Calculated properties

Compound, Symmetry, Case, Functional, Remark, Result
hexagonal La2O3, P-3m1, Co on La's site, DFT (r2SCAN), -, number of unpaired electrons (q = +4) 4; number of unpaired electrons (q = +3) 3; number of unpaired electrons (q = +1) 5; number of unpaired electrons (q = 0) 4; number of unpaired electrons (q = -1) 3; number of unpaired electrons (q = -2) 2
reaction Rh(C2H4)2(acac)* → Rh(C2H4)(acac)* + C2H4* on Rh(111) precovered with 11.4 Al per nm², -, "1.57 nm² cell, acac: acetylacetonate", harmonic transition-state theory on r2SCAN+rVV10//rev-vdW-DF2, "the same calculation in rev-vdW-DF2 missed its lab check on clean surfaces' barriers; the surface itself rearranges; it may split as it lands; the layer has a lower arrangement that the search missed; the barrier may be far too high, as the path may not begin at the reactant's lowest pose; the energy of spin polarization is rev-vdW-DF2's; the search may have missed a lower arrangement of the layer; the slab's lower magnetic state isn't used; may be too fast, as any rise to the separated fragments isn't counted", lg(k_fwd/s⁻¹) at 200 °C 1.2; lg(k_fwd/s⁻¹) at 300 °C 3.5; lg(k_fwd/s⁻¹) at 400 °C 5.1
a-InGaZnO (In:Ga:Zn = 1:1:2), -, "O atom (bonded to 2 In and 2 Zn; 3.69 Å from the defect) at interstitial H (charge -1; as H on metal; nearest metals Ga at 1.7 Å, Zn at 1.8 Å, Zn at 2.3 Å, Ga at 2.4 Å and Ga at 3.5 Å)", DFT (r2SCAN), "not checked against measurements; a learned potential made the glass; usually not the lowest form at this charge; without the cell's charged background, about 0.2 eV higher per unit of positive charge; with the core hole its sign may differ", initial-state oxygen 1s core-electron binding energy minus its mean value in the film without defects -0.35 eV; initial-state chemical shift of the O 1s XPS binding energy from the same atom's defect-free value -0.06 eV
anatase TiO2, No. 141, "substitutional manganese impurity at the titanium site (MnTi), net spin 4 μB at charge -1 and 5 μB at charge -2", hybrid DFT (HSE06), -, (−1/−2) level relative to the valence band maximum 3.12 eV; (−1/−2) level's depth below the conduction band minimum 0.55 eV
α-quartz SiO2, -, "complex formed by a substitutional aluminum impurity at the silicon site and a substitutional zirconium impurity at the silicon site (AlSi–ZrSi), charge 0, spin 1/2, about C1 symmetry, nucleus: O with 1 Al at 1.80 Å and 1 Zr at 2.03 Å, with the most spin", r2SCAN on HSE06 geometries, "HSE06, which gave the structure, may spread the hole too far", ¹⁷O quadrupole coupling constant -11.1 MHz; net spin within the atom's Voronoi cell 0.635 electrons
Ir, No. 225, "random substitution of iridium by titanium, 5.8 per 100 lattice sites, atoms at rest, averaged over directions", LDA + Kubo-Greenwood on PBEsol geometries, "spin-orbit coupling, which is left out, would probably raise it", residual electrical resistivity 18.3 μΩ cm; residual resistivity per unit defect concentration 3.2 μΩ cm per % of sites
galena (PbS), No. 225, "substitutional chlorine impurity at the sulfur site (ClS), in the growth that favours it most, with chemical potentials relative to the elements of -2.19 eV for Cl and -1.34 eV for S", r2SCAN+rVV10 with HSE06 band edges, not checked against measurements, "defect formation energy ΔHD,q (q = +1, EF = EV) -0.41 eV; defect formation energy E^f for a mid-gap Fermi level 0.00 eV"
"gadolinium-doped HfO2, antipolar orthorhombic phase (Pbca), 12.5% of cation sites doped, 3.12% of oxygen sites vacant as compensation", -, "clamped to the polar phase's (001) plane at +2% biaxial strain, in its own lowest orientation, one quasi-random Hf28Gd4O62 cell", HSE06 on r2SCAN+rVV10 geometries, not checked against measurements, energy relative to the polar orthorhombic Pca2_1 film -8.2 meV per formula unit
2H-phase MoTe2 (P63/mmc) with 4.17% Sn-for-Mo substitution (dopant concentration 5.4×10²⁰ cm⁻³), -, "bulk layered crystal, periodic array of neutral dopants, at the undoped r2SCAN+rVV10 lattice, no spin-orbit coupling", LAK on r2SCAN+rVV10 geometries, not checked against measurements, "K electron valley energy relative to the conduction band bottom in the undoped host 0.172 eV; depth of the K valence valley below the VBM, undoped host 0.025 eV"
amorphous In-Ga-Zn oxide (In:Ga:Zn = 10:1:1), -, "In atom (bonded to 5 O; to 6 O without the defect; 2.35 Å from the defect) at an O vacancy (charge +2; the missing O was bonded to 2 In and 2 Zn; nearest metals Zn at 2.2 Å, In at 2.3 Å, In at 2.5 Å, Zn at 2.5 Å and In at 3.4 Å)", DFT (r2SCAN), "not checked against measurements; a learned potential made the glass; without the cell's charged background, about 0.2 eV higher per unit of positive charge; with the core hole its sign may differ", initial-state indium 1s core-electron binding energy minus its mean value in the film without defects 0.18 eV; initial-state chemical shift of the In 1s XPS binding energy from the same atom's defect-free value 0.42 eV
elementary step Al(CH3CH(CH2)CH3)I* → AlI* + CH3CH(CH2)CH3* on Al-terminated D0_23 ZrAl3(110), -, -, rev-vdW-DF2, this method puts whole depositions too far uphill, "energy change of the surface reaction, each species adsorbed on its own 0.43 eV"
monoclinic Ga2O3, -, "substitutional strontium impurity at the gallium site (SrGa), on the Ga site with 6 O neighbours at a mean 2.00 Å, net spin 2 μB at charge +1 and 1 μB at charge 0, in a metastable form at charge 0", HISS, "the same atoms are lower as another defect; the host also self-traps holes; such barriers missed their lab check, and real ones can be far lower", "classical hole-capture energy barrier from the crossing of the configuration-coordinate curves, initial charge 0 0.00 eV; Eb (Marcus), hole capture, q = 0 0.01 eV"
substitutional Si on Mo sites at the (114)[1-10] symmetric tilt grain boundary of C11b-MoSi2, -, "substituting on the most open Mo site, one antisite atom per 0.81 nm²", DFT (r2SCAN), not checked against measurements, "solute binding energy relative to a substitutional site in bulk MoSi2, negative if bound -2.36 eV"
Co, P63/mmc, "free-standing 1.19 nm diameter [10-10] nanowire, 46 atoms per repeat", RPBE on rescaled PBEsol geometries, this method missed its lab check on elements' work functions, WF 4.23 eV
"Ga-substituted rutile TiO2 (8-f.u. supercell, 2 Ga_Ti, 1 oxygen vacancy)", -, "lowest arrangement found, (101) film clamped to the lattice of IrO2, space group P1", DFT (PBEsol), not checked against measurements; for one orientation of the dopants; the film keeps a shear from its dopants' order, in-plane lattice-mismatch strain via basal parameter a (negative if compressive) -2.65 %; εin-plane imposed through lattice constant c (tensile strain positive) 6.28 %
gaseous NiH(acac), -, name: (acetylacetonato)hydridonickel, G0W0@ωB97X-D3(BJ)//ωB97X-D3(BJ), not checked against measurements, "electron binding energy of occupied level 13, numbered downward from the highest with degenerate levels taken together 12.1 eV; electron binding energy of occupied level 14, numbered downward from the highest with degenerate levels taken together 12.7 eV; electron binding energy of occupied level 15, numbered downward from the highest with degenerate levels taken together 12.8 eV; electron binding energy of occupied level 16, numbered downward from the highest with degenerate levels taken together 12.9 eV; electron binding energy of occupied level 17, numbered downward from the highest with degenerate levels taken together 13.2 eV; electron binding energy of occupied level 18, numbered downward from the highest with degenerate levels taken together 13.2 eV"